Calculated properties

low quartz (silica), vacancy–germanium complex (V(O)–Ge(Si)), charge +1, spin 1/2, about C1 symmetry, nucleus: O with 1 Si at 1.61 Å and 1 Ge at 1.75 Å, 1.75 Å from the atom with the most spin, the highest in isotropic coupling's size of 3 such by HSE (remark: this charge is never the stable one) → principal ¹⁷O hyperfine value (smallest in size) -79.5 MHz, principal ¹⁷O hyperfine value (middle in size) -80.0 MHz, principal ¹⁷O hyperfine value (largest in size) -121 MHz, core-polarization part of the isotropic ¹⁷O hyperfine coupling 9.49 MHz
α-alumina, vacancy–nitrogen complex (V(Al)–N(O)), charge -3, spin 1/2, about C1 symmetry, nucleus: O with 3 Al at 1.76 to 1.85 Å, 2.7 Å from the atom with the most spin by HSE → principal ¹⁷O hyperfine value (smallest in size) -5.47 MHz, principal ¹⁷O hyperfine value (middle in size) -5.49 MHz, principal ¹⁷O hyperfine value (largest in size) -13.8 MHz, core-polarization part of the isotropic ¹⁷O hyperfine coupling 1.85 MHz
baddeleyite-type hafnium oxide, iron substituting for hafnium (Fe(Hf)), charge +2, spin 3, about C1 symmetry, nucleus: O with 1 Fe at 1.80 Å and 2 Hf at 2.16 to 2.18 Å, 1.8 Å from the atom with the most spin by HSE (remark: a lower, rearranged state exists) → principal ¹⁷O hyperfine value (smallest in size) 1.43 MHz, principal ¹⁷O hyperfine value (middle in size) -4.74 MHz, principal ¹⁷O hyperfine value (largest in size) -12.2 MHz, core-polarization part of the isotropic ¹⁷O hyperfine coupling 2.99 MHz
InGaZnO4 (IGZO) (P2/m, no. 10), zinc–nitrogen complex (Zn(Ga)–N(O)), Ga and Zn ordered in rows, charge +1, spin 1/2, on the O site with 2 Ga and 2 Zn at a mean 1.99 Å, about Cs symmetry, nucleus: O with 1 Ga at 1.88 Å and 3 Zn at 1.96 to 2.20 Å, 3.25 Å from the atom with the most spin, mean of 2 alike by HSE (remark: this charge is never the stable one) → principal ¹⁷O hyperfine value (smallest in size) -1.97 MHz, principal ¹⁷O hyperfine value (middle in size) -2.01 MHz, principal ¹⁷O hyperfine value (largest in size) -6.85 MHz, core-polarization part of the isotropic ¹⁷O hyperfine coupling 1.18 MHz